| Crystal | Space group | Case | Theory | Remark | Result |
|---|---|---|---|---|---|
| indium selenoiodide | P3m1 | lattice fixed to that of InSeBr | TASK | - | calculated direct band gap 2.913 eV |
| Hg2BeTe3 | P-3m1 | - | HISS | - | calculated band-gap energy 0.00 eV |
| Ti8Ge | I4/mmm | - | PBEsol+DMFT | - | maximum long-time d-shell magnetic moment in the paramagnetic phase 0.191 Bohr magnetons; largest instantaneous d-shell moment m_inst 1.680 Bohr magnetons; QP mass enhancement 1.229 |
| α-tungsten hexachloride | - | - | r2SCAN+D3(BJ) | doubtful | direction-averaged hole mass m_h (harmonic mean) 3.087 m_0 |
| PtCu3 | Pm-3m | +1% biaxial strain parallel to (110) | EAM (force field) | - | volume per atom 11.9 A^3/atom |
| Li2TeI6 | R-3 | - | optB88-vdW | - | volume per atom 36.2 A^3/atom |
| Mn2Zr2CSi2 | I4/mmm | - | PBEsol | - | compression modulus 192 GPa |
| Ta3Al4 | Immm | - | PBEsol | - | volume per atom 16.1 A^3/atom |
| ZnTiGeO5 | C2/c | - | r²SCAN | - | calculated band-gap energy 3.24 eV |
| C38H22 | P21/c | at 1 gigapascals | rVV10 | doubtful: two programs disagree under rVV10 | electron band mass 2.84 m_0 |
| Al3BNP3 | Cm | +1% biaxial strain parallel to (010) | rSCAN | - | calculated direct band gap 0.414 eV |
| ordered Mo2Si0.5Ge0.5 | Pmc21 | - | PBEsol | - | formation enthalpy -0.08 eV atom⁻¹ |